Task: estimate the HSE06 result for CuTh2LaAs4 [I-42d].
Answer: calculated E_g 0.59 eV